According to r2SCAN on HSE06 geometries, the complex formed by Mg replacing Al and C replacing N in wurtzite AlN (charge +1, spin 1/2, about C1 symmetry, nucleus: Mg with 3 N at 1.99 to 2.05 Å and 1 C at 2.37 Å, part of the defect, 2.37 Å from the atom with the most spin) (remark: this charge is never the stable one) has a quadrupole coupling eQVzz/h of ²⁵Mg of 16.0 MHz and a net spin on the atom (in its Voronoi cell) of 0.040 electrons. At the r2SCAN level, an O atom (bonded to 2 Ga and 1 Zn; 3.32 Å from the defect) at an O vacancy holding two H (charge 0; as two H on metals; the missing O was bonded to 3 Ga; nearest metals Ga at 1.7 Å, Ga at 1.9 Å, Ga at 2.1 Å, Zn at 2.9 Å and Ga at 3.0 Å) in amorphous ternary oxide containing gallium and zinc in a mole ratio of 5 to 1 (remark: not checked against measurements; a learned potential made the glass; with the core hole its sign may differ) shows an initial-state O 1s binding-energy shift (relative to its element's mean in the defect-free film) of 0.39 eV and an initial-state O 1s binding-energy shift (relative to the same atom without the defect) of -0.08 eV. At the PBEsol on HSE06 geometries level, the complex formed by W replacing Hf and Ca replacing Hf in monoclinic HfO2 [P21/c] (charge -1, spin 1/2, about C1 symmetry, nucleus: O with 1 W at 1.91 Å, 1 Hf at 2.03 Å and 1 Ca at 2.22 Å, 1.91 Å from the atom with the most spin) (remark: the sign means little, as η is near 1) shows a quadrupole coupling eQVzz/h of ¹⁷O of 2.81 MHz. At the r2SCAN+rVV10 level, Sn(NMe2)4 adsorbed on Ge(100)-(2×1), with one H on each dimer atom (associative (non-dissociative) adsorption at 0.78 nm⁻²) (remark: at best metastable, as a reacted form is lower in r2SCAN+rVV10) shows a net Bader charge on the adsorbate of 0.00 e and a vacuum level shift on adsorption of -0.22 eV. According to r2SCAN, an O atom (bonded to 4 Zn; to 1 Ga and 3 Zn without the defect; 2.18 Å from the defect) at an O vacancy holding two H (charge +2; as one H on metal and a hydroxyl; the missing O was bonded to 2 Ga and 2 Zn; nearest metals Zn at 1.5 Å, Ga at 1.9 Å, Zn at 2.2 Å, Ga at 2.3 Å and Ga at 3.3 Å) in amorphous phase of In-Ga-Zn-O with 1:3:2 cation stoichiometry (remark: not checked against measurements; a learned potential made the glass; without the cell's charged background, about 0.2 eV higher per unit of positive charge; with the core hole its sign may differ) has an initial-state O 1s binding-energy shift (relative to its element's mean in the defect-free film) of -0.88 eV and an initial-state O 1s binding-energy shift (relative to the same atom without the defect) of -0.44 eV. At the HSE06 level, interstitial H near the interface of SiO2 on the polar faces of Al0.25Ga0.75N (a-SiO2, 3.6 Å from interface 1 on metal-polar Al0.25Ga0.75N(0001), 1 O neighbours for q = +1, 1 Si neighbours for q = -1) (remark: one site in one model; one charge is only metastable; the defect moves or rebonds away from this site; not converged with the cell's size; its depth differs with its charge; this method missed its lab check) shows a transition level above valence band of Al0.25Ga0.75N (+1/0) of 4.50 eV, a transition level below conduction band of Al0.25Ga0.75N (+1/0) of -0.78 eV, a transition level above valence band of amorphous SiO2 (+1/0) of 5.51 eV and a transition level below conduction band of amorphous SiO2 (+1/0) of 1.96 eV. At the rev-vdW-DF2 level, an ordered monolayer of the amine C12H27N (R-NH2 → RNH2*, R = dodecyl) on adsorbate-free TiC(100) (surface density 5.36 molecules per nm², 1 in each cell) shows a number of gauche bonds in the tails of 0 per cell, a mean number of bonds to the surface of 1 per molecule and a bond length from the molecule's N to the surface's Ti of 2.35 Å. At the r2SCAN ΔSCF level, a sulfur divacancy in zinc-blende ZnS [F-43m] (charge 0, atom: Zn with 3 S at 2.26 to 2.27 Å, 2.7 Å from the defect) (remark: such values missed their lab check, which had only other elements) shows a core-level Zn 2p binding-energy shift (relative to the perfect crystal) of 0.54 eV, an initial-state part of the Zn 2p shift (relative to the perfect crystal) of 0.59 eV and a final-state (screening) part of the Zn 2p shift (relative to the perfect crystal) of -0.05 eV.